1. Nb₂Mo₅ (C2/m): MACE-MPA-0 (machine-learned potential) energy of formation -0.09 eV/atom